Computed values

HSE06 on r2SCAN+rVV10 geometries run on Zn-doped tetragonal (P42/nmc) ZrO2 with Zn on 3.12% of cation sites and compensating vacancies on 1.56% of O sites, polar-phase (001) in-plane lattice, ε_∥ = 0%, this phase in its lowest-energy epitaxial orientation, single quasirandom Zr31ZnO63 supercell (remark: not checked against measurements) finished: highest occupied level relative to that of the polar Pca2_1 film, aligned at the anions = -0.20 eV, CBO with respect to the polar Pca21 film, aligned at the anions = 0.30 eV
RPBE run on Co substitution for Ni at the Σ11 (113)[1-10] symmetric tilt GB in fluorite NiSi2, 1 solute atom per 0.72 nm² (remark: not checked against measurements; the cut leaves faces that lie above the crystal's plain ones) finished: Rice-Wang change in work of separation per solute atom, solute at its most stable site on either fracture surface (negative if embrittling) = 0.07 eV
LAK on r2SCAN geometries run on amorphous In-Ga-Zn oxide (In:Ga:Zn = 1:4:1), O atom (of a hydroxyl; neighbours Zn at 2.01 Å (which has 4 O), Ga at 2.01 Å (5 O); H at 0.966 Å; 0.97 Å from the defect) at interstitial H (charge +1; as a hydroxyl; nearest metals Ga at 2.4 Å, Ga at 2.4 Å, Zn at 2.4 Å, Ga at 2.8 Å and Zn at 3.1 Å) (remark: such values missed their lab check; a learned potential made the glass) finished: ¹⁷O quadrupole coupling constant (C_Q) = -6.37 MHz, quadrupolar asymmetry parameter η_Q = 0.74
HSE06 on r2SCAN geometries run on amorphous InGaO_x (In/Ga = 3/1), O atom (bonded to 4 In; 3.65 Å from the defect) at interstitial H (charge +1; as a hydroxyl; nearest metals In at 2.4 Å, In at 2.6 Å, Ga at 2.8 Å, In at 2.8 Å and In at 3.0 Å) (remark: such values missed their lab check; a learned potential made the glass; includes a lasting rearrangement of the glass; the sign means little, as η is near 1) finished: ¹⁷O quadrupole coupling constant (C_Q) = -3.01 MHz
harmonic transition-state theory on optB88-vdW//rev-vdW-DF2 run on cleavage of adsorbed SiH3Cl to adsorbed SiH2Cl plus adsorbed H on Ru/Si-terminated CsCl-type RuSi(110) precovered to 2.1 tmm per nm², 0.97 nm² cell, tmm: trimethylenemethane (remark: the same calculation in rev-vdW-DF2 missed its lab check on clean surfaces' barriers) finished: log10 of the reverse rate coefficient in s⁻¹ per surface site at 300 °C, for unit coverages of the reacting species = 9.3, log10 of the reactive sticking coefficient at 300 °C, neglecting site blocking by the layer = 0.0
binary-encounter-Bethe (BEB) theory on G0W0 levels//ωB97X-D3(BJ) run on gaseous GaH3(py), name: trihydrido(pyridine)gallium (remark: not checked against measurements) finished: peak position of the electron-impact ionization cross section = 74 eV
LAK on r2SCAN+rVV10 geometries run on Ti-doped 2H-MoSe2 (P63/mmc) with 4.17% of Mo sites substituted (6.7×10²⁰ cm⁻³), layered crystal in bulk form, neutral dopant superlattice, r2SCAN+rVV10 cell parameters of the undoped host, SOC excluded (remark: the same calculation in HSE06 missed its lab check) finished: theoretical energy gap change due to doping, between the band edges of host character = -0.086 eV
LAK on r2SCAN geometries run on amorphous mixed oxide of indium, gallium and zinc in the atomic proportions 4:1:1, O atom (bonded to 2 In and 1 Ga; 3.52 Å from the defect) at interstitial H (charge +1; as a hydroxyl; nearest metals Zn at 2.3 Å, Ga at 2.5 Å, In at 2.6 Å, In at 3.4 Å and In at 3.4 Å) (remark: such values missed their lab check; a learned potential made the glass; includes a lasting rearrangement of the glass) finished: ¹⁷O quadrupole coupling constant (C_Q) = 4.41 MHz
optB88-vdW//rev-vdW-DF2 run on elementary step CH3CH2OH* → CH3CHOH* + H* on C6H6-covered Mo(110) with 1.7 preadsorbed C6H6 per nm², slab cell with a surface area of 1.75 nm² (remark: not checked against measurements) finished: reaction energy at infinite separation of the adsorbed species = -0.27 eV
PBEsol on r2SCAN+rVV10 geometries run on a shorted capacitor of tetragonal (P4mm) PbZr0.5Ti0.5O3 (001) between TiC(001) electrodes, 16 cation planes thick, ending in (Zr,Ti)O2 below and PbO above, ordered alloy, rock-salt TiC strained to fit the film, abrupt single-domain model, polarized away from the top interface (remark: the same calculation in HSE06 missed its lab check; the electrode is strained by up to 7.7%; carriers spilled into the film in r2SCAN+rVV10, so barriers and fields reflect a pinned band edge, not the interface) finished: electron SBH at the interface on the tail side of the polarization vector = 1.32 eV, Φ_n (P pointing toward the interface) = -0.12 eV, hole Schottky barrier height with polarization pointing away from the interface = 1.10 eV, hole SBH at the interface on the head side of the polarization vector = 2.54 eV
r2SCAN+rVV10 run on a-SiO2 surface, OH coverage 4.1 nm⁻², reaction O-H* + O-Ni(C5H5)* → (O)2Ni* + CpH (later ligand exchange; following O-H* + NiCp2 → O-Ni(C5H5)* + CpH; the grafted Ni is bonded to one O and one OH of the surface), in-plane supercell area 1.45 nm² (remark: not checked against measurements; one patch of a glass that a learned potential made) finished: ΔE_rxn (separated products) = 1.99 eV, reaction energy with products still adsorbed = 0.65 eV, E_des (product) = 1.34 eV
r2SCAN+rVV10 run on otherwise clean GaP(001)-2×4 with mixed dimers, reaction H2(g) + Cl* → H* + HCl(g) (exchange with a surface group; the molecule's H atom bonds to the surface group's Cl atom, and the rest of the molecule stays on the surface) at a surface Ga atom, a neighbouring P bears H, 2.36 nm² cell (remark: its k-points omit Γ, so the gap may be too wide) finished: slab HOMO energy vs. vacuum before reaction = -5.23 eV, vacuum-referenced LUMO level of the slab prior to the reaction = -3.75 eV, position of the slab's highest filled level on the vacuum scale following the reaction and release of any volatile product = -4.92 eV, E_LUMO of the reacted slab vs. vacuum (any gas-phase product removed) = -3.44 eV
r2SCAN+rVV10 run on single Au atom adsorbed on Nb(110) (remark: this method missed its lab check on metal adatoms) finished: energy of adsorption from the free atom (negative for stable adsorption) = -4.452 eV
DFT (r2SCAN) run on monoclinic HfO2 [P21/c], Y on Hf's site next to Zr on Hf's site, charge -1 (remark: such values missed their lab check) finished: initial-state O 1s core-level shift (CLS, binding-energy scale) from pristine bulk for one atom in the shell 3.0 Å from the defect center, higher in value of the shell's 2 site classes = -0.22 eV, initial-state O 1s core-level shift ΔE_B with respect to the perfect crystal for the atom at 3.3 Å from the defect centre = -0.43 eV, initial-state ΔE_B(O 1s), defective minus perfect crystal, for a single atom 3.8 Å from the defect centre (lower signed value of 2 site types there) = -0.39 eV, initial-state O 1s core-level shift (CLS, binding-energy scale) from pristine bulk for one atom in the shell 3.8 Å from the defect center, higher in value of the shell's 2 site classes = -0.17 eV, initial-state O 1s core-level shift ΔE_B with respect to the perfect crystal for the atom at 4.1 Å from the defect centre = -0.17 eV, O 1s core-electron binding energy shift ΔCEBE referenced to defect-free bulk (initial-state model, mean of 2 atoms at a distance of 4.2 Å from the defect centre) = -0.31 eV
ωB97M-V/C-PCM//B3LYP-D4 run on Si-Ge bond-breaking step in wet etching of SiGe (modeled by the Si(OH)F2-GeH3 cluster) by liquid water, 3 additional explicit water molecules, pure water, associative mechanism (remark: this method missed its lab check; the change with temperature is unreliable; ωB97M-V's barriers for Ge and SiGe are far above those from measured etch rates) finished: base-10 logarithm of the per-bond Eyring rate (s⁻¹) in neat water at 80 °C = 0.0, base-10 logarithm of the per-bond Eyring rate (s⁻¹) in neat water at 160 °C = 0.9
DFT (r2SCAN) run on alpha-Al2O3, H–C defect pair (H_{i}–C_{O}), total magnetic moment 0 μB for q = +3 and 1 μB for q = +2, metastable configuration at q = +2 (remark: it has rearranged away from the named sites; one charge is never the lowest (negative U)) finished: mass-weighted lattice relaxation ΔQ between the +3 and +2 charge states = 3.44 amu^½ Å, largest shift in atomic position between the relaxed +3 and +2 charge states = 0.66 Å
RPBE//rev-vdW-DF2 run on elementary step RuCl2(CO)3* + AlH3* → RuCl(CO)3* + AlH3Cl* on Al/Ru-terminated RuAl(110) (remark: a much lower path may exist; the path's real top is probably higher; only an estimate, as no saddle converged) finished: E_a relative to separately adsorbed reactants = 2.26 eV
DFT (r2SCAN) run on zinc blende GaN with Li on 2.08% of the cation sites and Si on 4.17% of the cation sites, stress-free, one quasi-random Ga45Si2LiN48 cell (remark: not checked against measurements) finished: energy difference from the wurtzite phase, E − E_wurtzite = 22.3 meV per formula unit
binary-encounter-Bethe (BEB) theory on G0W0 levels//ωB97X-D3(BJ) run on gaseous CH2ClCH2Cl, name: 1,2-dichloroethane (remark: not checked against measurements) finished: peak position of the electron-impact ionization cross section = 71 eV
r2SCAN with HSE06 band edges run on GaAl3P4 [P-43m], interstitial C, an ordered alloy, in the growth that favours it most, with chemical potentials relative to the elements of 0 eV for C (remark: a lower state may be missing; the defect may not keep this charge in a larger cell; not checked against measurements) finished: defect formation energy ΔH_D,q (q = +3, E_F = E_V) = 3.91 eV
PBE0-D3(BJ) on r2SCAN+rVV10 geometries run on SrTiO3 glass, reaction Ti-O + NH3 → Ti-NH2 + H-O of one molecule with one Ti-O bond, one representative 1.78 Å bond forming angles of 99°, 108° and 133° at O, with 4 O ligands on the attacked Ti and 1 Ti and 3 Sr on the leaving O (remark: barely checked against measurements; a learned potential made the glass; other bonds change too; probably about 0.2 eV too low, to judge by coupled cluster on molecules; the search is unsure in glasses with a metal; the attacked bond doesn't fully break) finished: E(TS) − E(free molecule) − E(empty glass) = 1.72 eV
HISS run on C on O's site with added F near the interface of amorphous SiO2 on amorphous InGaZnO4 (model 2), 6.6 Å into the amorphous InGaZnO4 from interface 1 (remark: one site in one model; shallow levels aren't counted; includes a wider rearrangement of the stack) finished: equilibrium charge state for E_F = E_VBM of a-InGaZnO4 = 5 e, charge state of lowest formation energy at the conduction band minimum of amorphous InGaZnO4 = 3 e
RPBE//rev-vdW-DF2 run on Co(CH2CHCH2)(CO)3* ⟶ Co(CO)3* + CH2CHCH2* on Co/Si-terminated CoSi(100) with an H areal density of 15.4 atoms per nm², slab cell with a surface area of 1.56 nm² (remark: an adsorbed state may be short-lived; DFT didn't follow the whole path; the reactant is unbound in this method, so this means little) finished: activation energy from the adsorbed reactant = 0.67 eV
TASK run on P on Si's site with added H near the interface of nitrided SiO2 on the polar faces of 4H-SiC, 0.7 Å from interface 1 into the 4H-SiC, Si-face (0001) 4H-SiC in contact with nitrided SiO2 (remark: one site in one model; the same calculation in HSE06 missed its lab check) finished: position of the +2/0 charge transition level relative to the valence-band maximum of 4H-SiC = 0.45 eV
HSE06 on r2SCAN geometries run on amorphous mixed oxide of indium, gallium and zinc in the atomic proportions 2:3:1, O atom (bonded to 1 In and 2 Ga; to 2 In and 2 Ga without the defect; 3.48 Å from the defect) at interstitial H (charge -1; as a hydroxyl; nearest metals Zn at 2.3 Å, Zn at 2.4 Å, Ga at 2.5 Å, Ga at 2.6 Å and Zn at 2.7 Å) (remark: such values missed their lab check; a learned potential made the glass; metals trap two of the electrons, and in HSE06 such forms are almost never as stable as charge +1) finished: ¹⁷O quadrupole coupling constant (C_Q) = 4.77 MHz
binary-encounter-Bethe (BEB) theory on Hartree-Fock orbitals with an ωB97M-V threshold run on gaseous Co(EtCp)F, name: (ethylcyclopentadienyl)fluorocobalt (remark: not checked against measurements; its ionization threshold is unsure) finished: maximum total electron-impact ionization cross section = 18.4 Å², peak position of the electron-impact ionization cross section = 84 eV
hybrid DFT (HSE06) run on Ga vacancy near the interface of Si3N4 on the polar faces of Al0.25Ga0.75N, interface 1 (Si3N4 against metal-polar (0001) Al0.25Ga0.75N), 5.8 Å into Al0.25Ga0.75N, bonded to 4 N (remark: one site in one model; a metastable level; the defect moves or rebonds away from this site; this method missed its lab check; includes rebonding) finished: vertical trap level above E_V of Al0.25Ga0.75N, charge state +3 → +2 = 2.18 eV, energy gained by relaxing the defect in charge state +2 from the geometry of charge state +3 = 1.06 eV, vertical trap level above E_V of Al0.25Ga0.75N, charge state +2 → +3 = 0.28 eV, energy gained by relaxing the defect in charge state +3 from the geometry of charge state +2 = 0.83 eV, 1D configuration coordinate offset ΔQ, charge states +3/+2 = 11.3 amu^½ Å
r2SCAN+rVV10 with PBEsol's Born charges and ε∞ run on anatase TiO2:In,F (1 In replacing Ti, 1 F replacing O, 16-formula-unit cell), lowest-energy arrangement identified, zero-stress relaxation, Pmm2, a ≤ b in the ideal anatase cell, single domain, 0 K, strain fixed (clamped) (remark: this method missed its lab check; functionals disagree over twofold along one direction; the cell is polar, so this may be a frozen ferroelectric's response) finished: average total (electronic + ionic) dielectric constant = 57.8, ε_a(0) = 50.3, static dielectric constant along b = 97.7, c-axis static dielectric constant = 25.6
r2SCAN on HSE06 geometries run on cubic Y2O3 [Ia-3], N–Ca defect pair (N_{O}–Ca_{Y}), charge +2, spin 1, on the Y site with 6 O at a mean 2.28 Å, about C1 symmetry, nucleus: Y with 5 O at 2.13 to 2.28 Å and 1 N at 2.67 Å, 2.67 Å from the atom with the most spin (remark: the isotropic part lacks core polarization) finished: ⁸⁹Y isotropic hyperfine coupling constant = -2.98 MHz, A_dip(⁸⁹Y) (A∥ = A_iso + 2A_dip) = -1.23 MHz
HSE06 on r2SCAN geometries run on amorphous GaZnO_x (Ga/Zn = 1/5), Zn atom (bonded to 3 O; to 4 O without the defect; 3.60 Å from the defect) at an O vacancy (charge +2; the missing O was bonded to 1 Ga and 3 Zn; nearest metals Zn at 2.0 Å, Zn at 2.4 Å, Zn at 2.6 Å, Ga at 2.6 Å and Zn at 3.0 Å) (remark: such values missed their lab check; a learned potential made the glass) finished: ⁶⁷Zn NMR quadrupolar coupling parameter C_Q = 49.0 MHz
r2SCAN+rVV10 run on bare Si0.5Ge0.5(100), with buckled dimers (p(2×2)), etch step PF3(g) → F (on 1 Si) + PF2 (on 1 Ge) (PF3 breaking its P-F bond), 1.22 nm² cell (remark: one random arrangement of the alloy; so low a frequency is only rough) finished: TS imag. freq. (lower limit) = 134 cm-1
DFT (r2SCAN) run on low-density non-crystalline InGaZnO4 (mass density 5.24 g/cm³), In atom (neighbours O at 2.14, 2.15, 2.21, 2.21, 2.30 and 2.40 Å; nearest metal Ga at 3.14 Å; 4.56 Å from the defect) at an O vacancy holding one H (charge 0; as H on metal; the missing O was bonded to 2 Ga and 1 Zn; nearest metals Zn at 1.8 Å, Ga at 2.0 Å, Ga at 2.8 Å, Ga at 3.7 Å and Ga at 4.0 Å) (remark: not checked against measurements; a learned potential made the glass; this method's Ga and In couplings were 30 to 70% too small in two measured radicals; the isotropic part lacks core polarization; this form is never the stable one in HSE06) finished: isotropic hyperfine parameter a for In-115 = 110 MHz, A_min(¹¹⁵In) (hyperfine principal value of smallest magnitude) = 107 MHz, ¹¹⁵In A-tensor principal value (middle by absolute value) = 107 MHz, largest-magnitude principal value of the ¹¹⁵In hyperfine tensor = 115 MHz